DFT results

Formula & Case & Theory & Remark & Ru 3d5/2 CLS relative to the substrate component [eV] \\
\hline
clean RuAl(110) & surface Ru atom (bonded to 6 Al and 4 Ru, and to C of the adsorbate; 0.1 Å above the adsorbate-free surface's top heavy atom) beside reacted SiMe3(OMe) (split into C3H9OSi (on Al and Ru) and CH3 (on Al and Ru)), θ = 1.00 nm⁻² & RPBE ΔSCF on r2SCAN+rVV10 geometries & its lab check passed, but had no case like this; other products may be lower & 0.10 \\